First-principles data

We ran HSE on the vacancy-P pair (V_{C}–P_{Si}) in 4H-silicon carbide (lowest-energy configuration for each charge state) (remark: not checked against measurements) and found that its formation energy relative to the unstrained crystal at -1.5% hydrostatic volume strain, defect charge 0 is -58 meV, its formation energy relative to the unstrained crystal at +1.5% hydrostatic volume strain, defect charge 0 is 45 meV, its E_form(ε_biax = -2%) − E_form(ε_biax = 0), (001) plane, q = 0 is -585 meV, its formation enthalpy change of the defect in charge state 0 with uniaxial loading along [100] to -1% strain, preferred orientation is -208 meV and its formation enthalpy change of the defect in charge state 0 with uniaxial loading along [100] to +1% strain, preferred orientation is 26 meV.

When the H-C pair (H_{i}–C_{Si}) in diamond cubic silicon in Fd-3m, cubic (lowest-energy configuration for each charge state) is calculated with HSE, the shift of the defect formation energy on -1.5% hydrostatic volume change, q = +1, Fermi level pinned at the valence band maximum is -94 meV, the shift of the defect formation energy on +1.5% hydrostatic volume change, q = +1, Fermi level pinned at the valence band maximum is 88 meV, the change in defect formation energy at -2% biaxial strain in the (001) plane, most favorable orientation, charge state +1, Fermi level at the VBM is -89 meV, the change in defect formation energy at +2% biaxial strain in the (001) plane, most favorable orientation, charge state +1, Fermi level at the VBM is 291 meV, the strain-induced shift in formation energy for the lowest-energy defect orientation, uniaxial stress along [110], -1% strain, q = +1, E_F = E_VBM is -5 meV and the strain-induced shift in formation energy for the lowest-energy defect orientation, uniaxial stress along [110], +1% strain, q = +1, E_F = E_VBM is 26 meV.